When a short-circuited TaC(111)/GaN(0001)/TaC(111) capacitor with a wurtzite film and C-terminated electrodes (film with 8 cation planes, rocksalt TaC coherently strained to it, no domain walls) is calculated with RPBE on r²SCAN+rVV10 geometries (remark: the same calculation in HSE06 missed its lab check; an interface reacted; in GaN, electron barriers came out too high and hole barriers too low), the electron injection barrier at the electrode from which the polarization points away is 0.52 eV, the electron barrier height for polarization directed toward the interface is 1.34 eV, the hole injection barrier at the electrode from which the polarization points away is 1.49 eV and the hole Schottky barrier height with polarization pointing toward the interface is 0.67 eV.